Within GGA-PBEsol, SrAg₄CS in P-6m2 is found to have a density of states within about 0.2 eV of the Fermi energy of 0.246 states/eV per atom.
Within r²SCAN, NbS₂ in P4₂/mnm is found to have a density of states within about 0.2 eV of the Fermi energy of 0.493 states/eV per atom.
Within r²SCAN, NiRu₂W in P4/mmm is found to have a density of states within about 0.2 eV of the Fermi energy of 0.534 states/eV per atom, a mean Fermi velocity ⟨vF⟩ of 4.979 10⁵ m/s, a shear modulus (VRH average) of 159.2 GPa, an E_VRH of 408.1 GPa, an elastic modulus C11 of 476.4 GPa and an elastic modulus C12 of 187.1 GPa.
Co₄Mn₂SiGe in P4/mmm (+2% biaxial strain in the (001) plane) was studied in GGA-PBEsol, where its density of states within about 0.2 eV of the Fermi energy equals 0.316 states/eV per atom, its electron spin polarization in an energy window around EF equals 96.83 %, its maximum local spin moment equals 3.053 Bohr magnetons, its strain-induced change in total energy equals 7.555 meV/atom and its average in-plane normal stress (+ tensile, − compressive) equals 5.778 GPa.
MoAlO2 in R-3m (at 16 GPa) was studied in GGA-PBEsol, where its density of states within about 0.2 eV of the Fermi energy equals 0.227 states/eV per atom and its mean Fermi velocity ⟨vF⟩ equals 7.119 10⁵ m/s.
ZnRu₅Hf₄ in P4/mmm was studied in HSE06, where its density of states within about 0.2 eV of the Fermi energy equals 0.269 states/eV per atom.
TaSi₂ in Cmcm was studied in HSE06, where its density of states within about 0.2 eV of the Fermi energy equals 0.323 states/eV per atom.
BiTiPb₂Se₆ in R-3 (-2% biaxial strain in the (0001) plane) was studied in GGA-PBEsol, where its density of states within about 0.2 eV of the Fermi energy equals 0.463 states/eV per atom, its strain-induced change in total energy equals 2.638 meV/atom and its average in-plane normal stress (+ tensile, − compressive) equals -0.733 GPa.
V₃CoP₄ in Pm was studied in HSE06, where its density of states within about 0.2 eV of the Fermi energy equals 0.414 states/eV per atom.
In₄NPBi₂ in P3m1 (at 2 GPa) was studied in HSE06 (remark: doubtful), where its density of states within about 0.2 eV of the Fermi energy equals 0.364 states/eV per atom.
Within PBEsol+D3(BJ)-ATM, VZnGa in P63/mmc (at 6 GPa) is found to have a density of states within about 0.2 eV of the Fermi energy of 0.604 states/eV per atom, an electron spin polarization in an energy window around EF of 39.70 %, a maximum local spin moment of 0.873 Bohr magnetons, a magnetocrystalline anisotropy K per atom (K > 0 for an easy axis) of -0.067 meV/atom, a Ku of -0.830 MJ/m³ and a local orbital moment on the most magnetic species of -0.013 Bohr magnetons.
Ag₃Nb in P4/nmm was studied in GGA-PBEsol, where its density of states within about 0.2 eV of the Fermi energy equals 0.497 states/eV per atom.
In₂CuAg₂Pt in P3m1 was studied in SOGGA, where its density of states within about 0.2 eV of the Fermi energy equals 0.251 states/eV per atom.
PtCo₄Mn₃ in P-4m2 was studied in GGA-PBEsol (remark: doubtful), where its density of states within about 0.2 eV of the Fermi energy equals 1.067 states/eV per atom and its electron spin polarization in an energy window around EF equals -42.08 %.
Within HSE06, Ta₃Ti₃Si₄ in Amm2 is found to have a density of states within about 0.2 eV of the Fermi energy of 0.245 states/eV per atom.
Within HSE06, La2FeIr4Pb3 in P-4m2 is found to have a density of states within about 0.2 eV of the Fermi energy of 0.516 states/eV per atom, an electron spin polarization in an energy window around EF of -24.89 % and a maximum local spin moment of 3.460 Bohr magnetons.
CuNiPdY₃Si₃ in P-6 (+2.4% biaxial strain in the (0001) plane, other dimensions held) was studied in r²SCAN, where its density of states within about 0.2 eV of the Fermi energy equals 0.294 states/eV per atom, its strain-induced change in total energy equals 13.97 meV/atom and its average in-plane normal stress (+ tensile, − compressive) equals 4.981 GPa.
Within HSE06+D3(BJ), As₂Te₅ in C2/m is found to have a density of states within about 0.2 eV of the Fermi energy of 0.044 states/eV per atom.
FeB4 in Pnnm (+3% uniaxial strain along [010], other dimensions held) was studied in MS2, where its density of states within about 0.2 eV of the Fermi energy equals 0.291 states/eV per atom.
Bi₂SnHg in Fm-3m (at 4.5 GPa) was studied in HSE06 (remark: doubtful), where its density of states within about 0.2 eV of the Fermi energy equals 0.455 states/eV per atom and its mean Fermi velocity ⟨vF⟩ equals 11.91 10⁵ m/s.
Sb₂Te₃ in R-3m (-1.5% biaxial strain in the (10-10) plane) was studied in r²SCAN+D3(BJ), where its density of states within about 0.2 eV of the Fermi energy equals 0.311 states/eV per atom, its strain-induced change in total energy equals 1.412 meV/atom and its average in-plane normal stress (+ tensile, − compressive) equals -0.494 GPa.
GaNiO₃ in P6₃/mmc was studied in GGA-PBEsol, where its density of states within about 0.2 eV of the Fermi energy equals 0.256 states/eV per atom, its electron spin polarization in an energy window around EF equals 98.53 % and its maximum local spin moment equals 0.744 Bohr magnetons.
Within r²SCAN, Al₂Ir₂FeMnNb₂ in P-4m2 (+1.5% biaxial strain in the (001) plane) is found to have a density of states within about 0.2 eV of the Fermi energy of 0.734 states/eV per atom, an electron spin polarization in an energy window around EF of 13.47 %, a maximum local spin moment of 3.633 Bohr magnetons, a strain-induced change in total energy of 0.148 meV/atom and an average in-plane normal stress (+ tensile, − compressive) of 0.482 GPa.
Within GGA-PBEsol, Ag₂Mg₃P₂S in P4/mmm (at 8 GPa) is found to have a density of states within about 0.2 eV of the Fermi energy of 0.395 states/eV per atom.